First-principles data

CoSi [#198], one B atom captured by the Si monovacancy / r2SCAN+rVV10 on rescaled r2SCAN geometries (remark: not checked against measurements) / log10 of the vacancy-to-host-atom ratio at which half of the boron is trapped at 100 °C -58.3 / log10 of the vacancy-to-host-atom ratio at which half of the boron is trapped at 400 °C -32.9 / log10 of the vacancy-to-host-atom ratio at which half of the boron is trapped at 800 °C -21.2
Ta$_{2}$C [#164], one B atom captured by the C monovacancy / PBEsol on rescaled r2SCAN geometries (remark: not checked against measurements) / log10 of the vacancy-to-host-atom ratio at which half of the boron is trapped at 100 °C -35.8 / log10 of the vacancy-to-host-atom ratio at which half of the boron is trapped at 400 °C -19.9 / log10 of the vacancy-to-host-atom ratio at which half of the boron is trapped at 800 °C -12.5
Al$_{3}$Ni$_{2}$ [#164], one B atom captured by the Al monovacancy, most stable of the nonequivalent Al vacancy sites / r2SCAN+rVV10 on rescaled r2SCAN geometries (remark: not checked against measurements; the lowest interstitial has a host atom off its site, which may take a high barrier to reach; in the undisturbed crystal it would dissolve less, bind to vacancies more strongly and perhaps move faster) / log10 of the vacancy-to-host-atom ratio at which half of the boron is trapped at 100 °C -38.8 / log10 of the vacancy-to-host-atom ratio at which half of the boron is trapped at 400 °C -21.5 / log10 of the vacancy-to-host-atom ratio at which half of the boron is trapped at 800 °C -13.4
Mo$_{3}$Si [#223], one B atom captured by the Mo monovacancy / r2SCAN+rVV10 on rescaled r2SCAN geometries (remark: not checked against measurements) / log10 of the vacancy-to-host-atom ratio at which half of the boron is trapped at 100 °C -47.7 / log10 of the vacancy-to-host-atom ratio at which half of the boron is trapped at 400 °C -26.7 / log10 of the vacancy-to-host-atom ratio at which half of the boron is trapped at 800 °C -16.9